{"compound": "intermetallic Au2CuGa2", "space_group": "Fmm2", "method": "optB88-vdW", "average DOS within approximately ±0.4 eV of the Fermi level [states/eV per atom]": 0.301}
{"compound": "Cd3Hg2SeTe4", "space_group": "Imm2", "method": "MACE-MPA-0 (machine-learned potential)", "G_VRH [GPa]": 12.65, "E_VRH [GPa]": 33.84, "VRH Poisson's ratio": 0.338, "longitudinal sound velocity vl (polycrystalline) [km/s]": 2.886, "polycrystalline shear wave velocity [km/s]": 1.429, "θD from the mean sound velocity [K]": 145.2}
{"compound": "lutetium vanadium bismuth oxide Lu2VBiO8", "space_group": "I-4", "method": "hybrid DFT (HSE06)", "calculated energy gap [eV]": 3.51}
{"compound": "CsSrCO3F", "space_group": "Amm2", "system": "Lu incorporated on the Sr sublattice, site fraction 1/4", "method": "DFT (r2SCAN)", "lattice parameter a [angstrom]": 5.056, "b lattice parameter [angstrom]": 5.290, "c [angstrom]": 9.143, "⟨dNN⟩ (dopant site, 8-fold coordination) [angstrom]": 2.398, "change in cell volume per atom [%]": -1.067}